First-principles data

r2SCAN molecular dynamics gives one impact of a neutral 25 eV Ar atom on clean Ru(0001) (0 K slab, normal-incidence trajectory whose line lies 1.49 Å and 1.54 Å from two Ru atoms at the top) (remark: one trajectory, not a mean) a greatest depth of the Ar (below the host's highest atom, negative above it) of -0.38 Å, a closest approach of the projectile to any Ru atom of 1.73 Å and a greatest recoil energy of any of the slab's Ru atoms of 4.52 eV.
rev-vdW-DF2 gives Co in place of one Cu atom 4.1 Å below the Cu(111) surface (remark: this method missed its lab check on pure metals; its moment differs between functionals, so its structure may too) a substitution energy (Co taken from ferromagnetic solid Co, Cu returned to solid Cu) of 0.60 eV.
PBEsol + harmonic transition-state theory on rescaled r2SCAN geometries and vibrations predicts that interstitial helium diffusion in TiAl (No. 123) (along the slowest direction, in the (001) plane) (remark: not checked against measurements; run without spin, though r2SCAN would give the crystal moments; most of the impurity would be trapped at vacancies, so a measured diffusivity would be lower) has a log10 of the diffusivity in m²/s (100 °C) of -10.1, a log10 of the diffusivity in m²/s (400 °C) of -8.5, a log10 of the diffusivity in m²/s (800 °C) of -7.7, an activation energy of diffusion (Arrhenius slope at 400 °C) of 0.27 eV and a log10 of the diffusion prefactor D0 in m²/s (400 °C) of -6.4.
r2SCAN meta-GGA predicts that interstitial Ar in GaAl7N8 (Cm) (an ordered alloy) (remark: the spin is unsure; a lower state may be missing; the guest may have taken a host atom's site) has a unpaired electrons (charge +3) of 1 and a local moment on the Ar atom (charge +3, in its PAW sphere) of 0.00 μB.
HSE06 hybrid DFT predicts that Pt on Al's site in alpha-Al2O3 (R-3c) (charge 0, spin 1/2, about C1 symmetry, nucleus: O with 3 Al at 1.87 to 2.04 Å and 1 Pt at 2.03 Å, 2.03 Å from the atom with the most spin) has a principal ¹⁷O hyperfine value (smallest in size) of -9.99 MHz, a principal ¹⁷O hyperfine value (middle in size) of -10.1 MHz, a principal ¹⁷O hyperfine value (largest in size) of -21.1 MHz and a core-polarization part of the isotropic ¹⁷O hyperfine coupling of 2.19 MHz.
r2SCAN meta-GGA predicts that substitutional magnesium on the palladium site in Pd2Si (No. 189) (most favorable crystallographically distinct site) has a Bader charge of Mg of 1.64 e, a magnetic moment of Mg of 0 μB, a relaxation volume of 3.6 Å³, a shortest Mg-Pd distance of 2.74 Å and a shortest Mg-Si distance of 2.77 Å.
PBE0-D3(BJ)/SMD//B3LYP-D4 with no outer waters predicts that the solution-phase reaction [MoO3(OH)]⁻ + C6H6O3 ⇌ [MoO3(C6H5O3)(H2O)]⁻ in water (ligand, in any protonation state: maltolate) (remark: not checked against measurements, and ωB97M-V/SMD's mean absolute error on binding constants is 9.3 log units) has a log10 of the equilibrium constant at 25 °C of -2.2.
r2SCAN+rVV10 gives the reaction H(g) + NH2* → NH* + H2(g) (abstraction by a radical) at a surface C atom on diamond (111) (H-terminated apart from the reacting site) (neighbouring C atom carrying H, lateral cell area 0.88 nm²) (remark: not checked against measurements) an adsorption energy before reaction (negative if bound) of -0.14 eV, a reaction energy (from the separated reactants to the separated products) of -0.31 eV, a reaction energy (from the separated reactants to the adsorbed products, before desorption) of -0.37 eV and a desorption energy of the gaseous product of 0.06 eV.
rev-vdW-DF2 gives the reaction IrCp(CO)2* → Ir(CO)2* + (Cp)* on Ir(211) precovered with 5.5 H per nm² (supercell area of 1.82 nm²) (remark: this method missed its lab check on clean surfaces' barriers; the saddle is mainly another motion than the bond's breaking) an energy of the transition state relative to the gas-phase reactant of -3.46 eV.
harmonic transition-state theory on RPBE//rev-vdW-DF2 predicts that the reaction Si2Cl6* → 2 SiCl3* on Si-terminated IrSi(011) (axes b < a < c) precovered with 5.1 F per nm² (supercell area of 1.57 nm²) (remark: only an estimate, as no saddle converged; may be too fast, as any rise to the separated fragments isn't counted; the reactant is unbound in this method, so this means little) has a log10 of the forward rate constant in s⁻¹ (200 °C) of -19.0, a log10 of the forward rate constant in s⁻¹ (300 °C) of -13.4 and a log10 of the forward rate constant in s⁻¹ (400 °C) of -9.5.
r2SCAN+rVV10//rev-vdW-DF2 predicts that the reaction RhCp(CO)* → Rh(Cp)* + CO* on Rh(100) (remark: the same calculation in rev-vdW-DF2 missed its lab check; a ligand is bound by another atom than usual; an adsorbate's ring lies on the surface, and has nearly left its metal; the top lies below the separated reactants or products) has an activation barrier from the adsorbed reactant of 0.12 eV.
r2SCAN+rVV10 gives the ligand transfer F* + BI3 → I* + BFI2, which hands I to a top Si atom (originally bonded to 3 O and 1 F) on α-cristobalite SiO2(101) slab with a surface concentration of 4.9 F atoms per nm² (1.63 nm² supercell) a Bader charge of the reacting Si atom at the transition state of 3.21 e, a Bader charge of the reacting F atom at the transition state of -0.91 e, a Bader charge of the reacting B atom at the transition state of 0.99 e and a Bader charge of the reacting I atom at the transition state of -0.29 e.
LAK on r2SCAN geometries predicts that a Ga atom (bonded to 4 O; 3.51 Å from the defect) at interstitial H (charge -1; as H on metal; nearest metals Ga at 1.5 Å, Ga at 2.7 Å, Ga at 2.8 Å, Ga at 3.2 Å and Zn at 3.4 Å) in a-GaZnO (Ga:Zn = 5:1) (remark: such values missed their lab check; a learned potential made the glass; usually not the lowest form at this charge) has a quadrupole coupling C_Q of ⁷¹Ga of -13.4 MHz.
HSE06 hybrid DFT predicts that substitutional tungsten on the indium site in ordered In0.25Al0.75P (No. 215) (ordered phase of the alloy) (remark: a charge may not be stable) has a highest stable charge of 2 e.
r2SCAN ΔSCF on r2SCAN+rVV10 geometries gives a Hf atom (in C8H27HfN4; bonded to 4 N, and to O of the surface) of reacted Hf(NMe2)4 (turned into C8H27HfN4 (with H3 from the slab, on O)) on fully oxygen-covered TiN(111), with the O adatoms extending the N sublattice and a third of them carrying H (surface coverage 0.62 nm⁻²) (remark: not checked against measurements; an idealized termination; other products may be lower; less sure for a transition metal in a compound) a core-level Hf 4f7/2 binding-energy shift (relative to Hf bonded to 4 N in gaseous Hf(NMe2)4, after adding the adsorbate-free surface's work function) of 0.35 eV, an initial-state part of the Hf 4f7/2 shift (relative to Hf bonded to 4 N in gaseous Hf(NMe2)4, after adding the adsorbate-free surface's work function) of 2.94 eV and a final-state (screening) part of the Hf 4f7/2 shift (relative to Hf bonded to 4 N in gaseous Hf(NMe2)4, after adding the adsorbate-free surface's work function) of -2.59 eV.
ωB97M-V with measured sublimation enthalpies and rev-vdW-DF2's formation energy of the solid predicts that the reaction CoCp2(g) + 2 SiH4(g) → CoSi2(s) + 5 C2H2(g) + 4 H2(g) (remark: this method missed its lab check) has a reaction enthalpy at 298 K of 7.02 eV.
r2SCAN+rVV10 gives the band of the Si-H stretch of SiH3 bonded to O (the 2nd highest in wavenumber of 3 such; one mode per cell) at the reacting site before the step O-H* + O-SiH3* → (O)2SiH2* + H2 (earlier: SiH3(NiPr2) binds at O-H and loses NiPr2 as HNiPr2) on amorphous InGaZnO4 surface with 6.9 OH groups per nm² (1.2 nm² surface cell) (remark: one small patch, and a learned potential made the glass) a mean length of the stretching bonds of 1.493 Å and a Cartesian force constant between the bond's two atoms (along the bond) of 15.6 eV/Å².
HSE06 ΔSCF on r2SCAN+rVV10 geometries gives a surface In atom (bonded to 5 O, and to S of the adsorbate; 1.2 Å below the adsorbate-free surface's top heavy atom) beside intact adsorbed EtSH on C-type (bixbyite) In2O3(111) without adsorbates (surface coverage 0.56 nm⁻²) (remark: its lab check passed, but had no case like this; at best metastable, as a reacted form is lower) a core-level In 3d5/2 binding-energy shift (relative to the substrate's own line) of 0.24 eV.
GGA-PBEsol predicts that interstitial chlorine diffusion in cubic Sc2O3 (path: the lowest for long-range travel, charge +1) (remark: a rival form or path lies close; not checked against measurements) has a lowest principal value of the saddle's elastic dipole less the ground state's orientation average (positive if it expands the crystal) of -12.5 eV, a middle principal value of the saddle's elastic dipole less the ground state's orientation average (positive if it expands the crystal) of -9.7 eV and a highest principal value of the saddle's elastic dipole less the ground state's orientation average (positive if it expands the crystal) of 7.6 eV.
TASK on r2SCAN geometries gives oxygen-doped c-BN (F-43m) (O on 6.25% of N sites, 5.3×10²¹ O atoms per cm³) (non-SOC calculation, ordered array of neutral impurities, host at its undoped r2SCAN lattice constants) (remark: the same calculation in HSE06 missed its lab check) a calculated change in the band gap (undoped host with as many electrons in jellium) of -0.117 eV, an optical effective mass (undoped host with as many electrons in jellium) of 0.450 m_e and a unscreened plasma energy (undoped host with as many electrons in jellium) of 4.03 eV.
HSE06 hybrid DFT predicts that a Ge DB backed by three O atoms near the Ge(110)/GeO2 interface (2.0 Å deep in a-GeO2, measured from interface 2) (remark: one site in one model) has a net spin moment (charge state -1) of 0.00 μB, a length of the Ge atom's shortest bond, to O (charge state -1) of 1.845 Å and an intrinsic atomic orbital (IAO) charge of the Ge atom (charge state -1) of 0.81 e.
detailed balance with unit sticking on r2SCAN+rVV10//rev-vdW-DF2 predicts that Ti(N(CH3)2)2Cl2 adsorbed on Si-terminated C49-TiSi2(021) (axes a < c < b) (remark: the same calculation in rev-vdW-DF2 missed its lab check on binding energies; some starts fell apart, so it may be short-lived) has a log10 of the desorption rate constant in s⁻¹ (200 °C) of 1.8, a log10 of the desorption rate constant in s⁻¹ (300 °C) of 5.1 and a log10 of the desorption rate constant in s⁻¹ (400 °C) of 7.4.
r2SCAN+rVV10 on r2SCAN geometries gives an added Rh atom in a-GeSe (average of the lowest-energy sites of the cells) (remark: not checked against measurements; a learned potential made the glass; charge or spin leaves the guest in some cells) a transition level above valence band (0/-1) of 0.52 eV.
G0W0@r2SCAN + r2SCAN relaxation energies predicts that substitutional rhenium on the zirconium site in ordered Hf0.5Zr0.5O2 (No. 65) (remark: spin-orbit coupling matters here, and is left out; less sure for a partly filled d or f shell; the host's gap may be too narrow; not converged with the cell's size; not checked against measurements) has a transition level above valence band (+3/+2) of 1.70 eV.